Computed values

Task: estimate the r²SCAN result for tetragonal PuLi4O5 (I4/m).
Answer: energy above hull 0.0 meV/atom, cohesive energy 4.83 eV/atom, density 6.01 g/cm³ and formation energy with spin-orbit coupling -2.507 eV/atom
As measured, it has a density of 5.84 g/cm³ (tetragonal).

Q: What does HSE06 give for orthorhombic Sn4TeS3 (Pmn21)?
A: The calculated band gap is 0.77 eV.

Task: estimate the r2SCAN+rVV10 result for RbICl6 (C2/c).
Answer: bulk over shear modulus 1.82, longitudinal sound speed 2.90 km/s, transverse sound speed 1.63 km/s, mean sound speed 1.82 km/s, Debye temperature 178 K and minimum lattice thermal conductivity 0.37 W/(m K)

Q: What does r²SCAN give for trigonal MgO (magnesium oxide) (P3m1)?
A: The hole mass (in the ab plane) is 9.0 m_e and the hole mass (along c) is 1.2 m_e.